Simulation summary

Within hybrid DFT (HSE06), the (010) face of In3Al2P4As [Imm2] (6.1-Å-thick slab) is found to have a calculated direct gap Eg,dir of 1.378 eV.

Within DFT-PBEsol, the (010) surface of Mg3S2Se [Cc] (18.3 Å film) is found to have a surface energy of 0.57 J m-2.

Sc5Ru4Au [P4/mmm] was studied in DFT-PBEsol, where its V/N equals 16.4 A^3/atom.

Ga incorporated on the Mg sublattice in MgZnS2 [P-4m2] (sublattice concentration 1/8) was studied in DFT (r2SCAN), where its unit-cell parameter a equals 3.903 Å, its c equals 5.573 Å, its mean distance between the dopant and its 4 nearest neighbours equals 2.490 Å and its volume change per atom equals 0.609 %.

The (010) face of SnGeSeTe [Cc] (12.6-Å-thick slab) was studied in hybrid DFT (HSE06) (remark: doubtful: it includes the strain energy of another functional's geometry), where its surface energy equals 0.16 J m-2.

Within DFT (r2SCAN), a thin (100)-oriented layer of Ba6CaMg (~10 Å slab cut parallel to {110} of the tetragonal parent structure, with Eu occupying the outermost Ca sites) (remark: doubtful: the cell isn't fully relaxed) is found to have a net spin moment of 0.68 Bohr magnetons per atom.

Within DFT (LDA), Ca4GaP [P4/mmm] is found to have a single-crystal elastic constant C33 of 83.77 GPa, a single-crystal elastic constant C44 of 15.56 GPa and a Poisson's ratio (Hill) of 0.275.

Within DFT-PBEsol, a thin (110)-oriented layer of Ti2WRh (ca. 9 Å thick, outermost titanium exchanged for hafnium) is found to have a calculated band gap of 0.00 eV.

Within DFT-PBEsol, the (010) face of SrCuTaS4 [P21/m] (8.3-Å-thick slab) is found to have an electron affinity of 3.74 eV.

A 2D sheet of Zr3SSe5 [P31m] (2L) was studied in r2SCAN+D3(BJ), where its energy of cleavage equals 0.35 J m-2.

The (100) face of VGa3 [I4/mmm] (7.4-Å-thick slab) was studied in DFT (r2SCAN), where its mean NN distance equals 2.609 Å, its z_max − z_min of the slab's atomic positions equals 5.815 Å and its minimum distance between any two atoms equals 2.538 Å.

Within r2SCAN-L, MgGa6Al [P4/mmm] is found to have an average DOS within approximately ±0.4 eV of the Fermi level of 0.372 states/eV per atom.

V6Mo [R-3] was studied in DFT-PBEsol, where its average DOS within approximately ±0.2 eV of the Fermi level equals 1.431 states/eV per atom, its Voigt–Reuss–Hill shear modulus equals 51.95 GPa, its polycrystalline Young's modulus (Hill) equals 144.0 GPa, its single-crystal elastic constant C11 equals 270.2 GPa, its single-crystal elastic constant C12 equals 172.2 GPa and its single-crystal elastic constant C13 equals 181.3 GPa.

Within AM05, Pb incorporated on the As sublattice in SrPd2SnAs [Cmme] (sublattice concentration 1/6) is found to have an average DOS within approximately ±0.4 eV of the Fermi level of 0.491 states/eV per atom.

Within r2SCAN+rVV10, a neutral H interstitial in HfSnPtSe6 [Cm] (27-atom cell, μi = μi(pure element)) is found to have an E_f of 0.98 eV.

Within MACE-MPA-0+D3(BJ) (machine-learned potential), a neutral He interstitial in KHO [P21/c] (24-atom cell, μi = μi(pure element)) is found to have an E_f of 0.14 eV.